DFT results

Task: estimate the DD-PBE0 on HSE06 geometries result for silicon-site vanadium in 3C-SiC [F-43m] (3C polytype, charge -1, spin 1, about Td symmetry, nucleus: Si with 4 C at 1.88 to 1.89 Å, 4.35 Å from the atom with the most spin, mean of 6 alike) (remark: the isotropic part lacks core polarization).
Answer: isotropic ²⁹Si hyperfine coupling a -0.70 MHz and axial ²⁹Si hyperfine coupling b (A∥ = a + 2b) -0.19 MHz

Task: estimate the r2SCAN on HSE06 geometries result for silicon-site rhodium (Rh<sub>Si</sub>) in beta-Si<sub>3</sub>N<sub>4</sub> (charge -1, spin 1, about C1 symmetry, nucleus: Si with 4 N at 1.66 to 1.76 Å, 2.91 Å from the atom with the most spin) (remark: the isotropic part lacks core polarization).
Answer: isotropic ²⁹Si hyperfine coupling a -3.82 MHz and axial ²⁹Si hyperfine coupling b (A∥ = a + 2b) 0.52 MHz

Task: estimate the DFT-HSE06 result for Al on Si's site next to Zr on Si's site in α-quartz SiO2 [P3221] (charge 0, spin 1/2, about C1 symmetry, nucleus: Si with 4 O at 1.60 to 1.62 Å, 4.78 Å from the atom with the most spin) (remark: HSE06, which gave the structure, may spread the hole too far; the isotropic part lacks core polarization).
Answer: isotropic ²⁹Si hyperfine coupling a 0.64 MHz and axial ²⁹Si hyperfine coupling b (A∥ = a + 2b) -0.12 MHz

Q: What does PBEsol on HSE06 geometries give for a tellurium–indium defect pair (Te<sub>Si</sub>–In<sub>Si</sub>) in diamond cubic Si [Fd-3m] (charge 0, spin 1/2, about C3v symmetry, nucleus: Si with 4 Si at 2.35 to 2.36 Å, 5.77 Å from the atom with the most spin, mean of 6 alike) (remark: the cell is far too small for this state; the isotropic part lacks core polarization)?
A: The isotropic ²⁹Si hyperfine coupling a is -22.2 MHz and the axial ²⁹Si hyperfine coupling b (A∥ = a + 2b) is -0.27 MHz.